According to DFT (r2SCAN), monoclinic Ca2RhSi2 (C2/m) has a ΔH_f of -0.76 eV per atom.
According to DFT (r2SCAN), Ti3Nb2Ge3 (Cm) has a ΔH_f of -0.65 eV per atom.
At the DFT (r2SCAN) level, rhombohedral Rh5Cu3 (R-3m) shows a ΔH_f of 0.03 eV per atom.
According to DFT (PBE), tetragonal LuZrSb (P4/nmm) has a ΔH_f of -0.74 eV per atom.
At the DFT (r2SCAN) level, defect chalcopyrite CdAl2Te4 (I-4) shows a ΔH_f of -0.59 eV per atom.
According to DFT (r2SCAN), Pt3CuB (P3m1) has a ΔH_f of -0.15 eV per atom.
According to DFT (r2SCAN), SmIr2Si2 (I4/mmm) has a ΔH_f of -1.17 eV per atom.
According to DFT (r2SCAN), tetragonal LuCu4Al8 (I4/mmm) has a ΔH_f of -0.32 eV per atom.